First-principles data

Formula & Space group & System & Functional & Remark & Result \\
\hline
AlN(0001), with NH2 on three in four of the top Al atoms and NH3 on the rest, carrying the product of N-H* + RuO4 → N-RuO3(OH)* & - & reaction RuO3(OH)* + H2 → (RuO3(OH)·H2)* (with its H-H bond parted), 1.00 nm² slab cell, gas phase at 10 Pa & transition-state theory on optB88-vdW//r2SCAN+rVV10 & not checked against measurements; a higher saddle may lie on the way; a structure isn't fully relaxed; the polar slab has an unscreened field; the reference surface relaxed to a lower form; the surface rearranged as it relaxed & log10 of the reverse rate constant in s⁻¹ at 250 °C -9.7 \\
Co–Zr pair (neutral atoms, isolated) & - & collision: head-on, energy: CM frame, electronic state: lowest found & scalar-relativistic ωB97M-V & not checked against measurements & minimum approach distance at an energy of 1000 eV 0.595 Å; minimum approach distance at an energy of 3000 eV 0.4143 Å \\
bare ruthenium(0001) & - & reaction iPrOH → C3H7O* + H* (by C-H scission; iPrOH = isopropanol), 1.01 nm² periodic slab model & optB88-vdW//r2SCAN+rVV10 & not checked against measurements & ΔE$_{rxn}$ (separated reactants → adsorbed products, surface annealed) -1.00 eV \\
low-density amorphous InGaZnO$_4$ (5.53 g/cm³) & - & O atom (bonded to 2 In, 1 Ga and 1 Zn; 3.04 Å from the defect) at interstitial H (charge -1; as H on metal; nearest metals In at 1.8 Å, In at 2.3 Å, Ga at 3.2 Å, Zn at 3.5 Å and Ga at 3.5 Å) & DFT (r2SCAN) & such values missed their lab check; a learned potential made the glass; usually not the lowest form at this charge; the sign means little, as η is near 1 & C_Q(¹⁷O) -2.38 MHz; η (EFG) 0.92 \\
dissociative electron capture by Ru(PF$_3$)$_3$ in the gas phase giving Ru(PF$_3$)$_2$ + PF$_3$⁻ & - & - & B2GP-PLYP-D3(BJ)//ωB97X-D3(BJ) & not checked against measurements; a ground state's spin is unsure & thermodynamic threshold energy at 0 K 2.39 eV \\
bixbyite In$_2$O$_3$ & Ia-3, No. 206 & indium vacancy defect adjacent to substitutional tin on the indium site, charge -1, spin 1/2, on the In site with 6 O at a mean 2.18 Å and the In site with 6 O at a mean 2.19 Å, about C1 symmetry, nucleus: O with 3 In at 2.20 to 2.28 Å, with the most spin & hybrid DFT (HSE06) & this charge is never the stable one & p contribution to the site's PAW-sphere spin magnetisation 0.690 electrons \\
a-SiO$_2$ (4.1 OH/nm²) & - & dimethylbis(methylcyclopentadienyl)hafnium adsorbed, 1.45 nm² periodic slab model & rev-vdW-DF2//r2SCAN+rVV10 & not checked against measurements; one patch of a glass that a learned potential made; the slab has a lower form & molecular adsorption energy (negative if bound) -0.95 eV \\
gaseous TaCl4(NHtBu) & - & name: (tert-butylamido)tetrachlorotantalum & r2SCAN-D4//ωB97X-D3(BJ) & not checked against measurements; the ion is at best metastable & AIE 8.38 eV \\
orthorhombic W$_2$NiB$_2$ & Immm, No. 71 & relaxed using the r2SCAN functional, a the shortest axis and c the longest & HSE06 + Boltzmann transport with a constant mean free path & not checked against measurements & three-axis-averaged transverse orbital Δρ/ρ(0) at Bℓ = 100 T nm (ℓ the mean free path) 3.8 %; three-axis-averaged transverse orbital Δρ/ρ(0) at Bℓ = 1000 T nm (ℓ the mean free path) 87 %; orbital LMR at B × MFP = 100 T nm (mean of three axes) 1.8 %; orbital LMR at B × MFP = 1000 T nm (mean of three axes) 30 % \\
vacant O site in amorphous In–Ga oxide (In:Ga = 3:1) & - & sample #7 (180 atoms), Fermi level at the CBM, relative to ½O$_2$ & DFT (r2SCAN) & a learned potential made the glass; not checked against measurements & formation energy at the most stable site in charge state +2 1.07 eV; formation energy at the most stable site in charge state 0 2.76 eV \\
B3 AlP & - & substitutional nitrogen on the phosphorus site, charge q = 0, n$_{def}$ = 1×10²⁰ cm⁻³ & r2SCAN + T-matrix and Boltzmann transport & this method missed its lab check & average phonon-defect relaxation rate 1/τ at 1 THz, force-constant change only 0.015 ns⁻¹; average phonon-defect relaxation rate 1/τ at 1.5 THz, force-constant change only 0.11 ns⁻¹; average phonon-defect relaxation rate 1/τ at 2 THz, force-constant change only 0.58 ns⁻¹; average phonon-defect relaxation rate 1/τ at 3 THz, force-constant change only 6.1 ns⁻¹; average phonon-defect relaxation rate 1/τ at 4 THz, force-constant change only 30 ns⁻¹; average phonon-defect relaxation rate 1/τ at 6 THz, force-constant change only 120 ns⁻¹ \\
cyclo[CH(CH$_2$CH$_3$)CH$_2$CH$_2$CH$_2$CH$_2$CH$_2$]_ads → cyclo[C(CH$_2$CH$_3$)CH$_2$CH$_2$CH$_2$CH$_2$CH$_2$]_ads + H_ads at the molybdenum (110) surface & - & - & optB88-vdW//rev-vdW-DF2 & not checked against measurements & reaction energy for separately adsorbed reactants and products 0.10 eV \\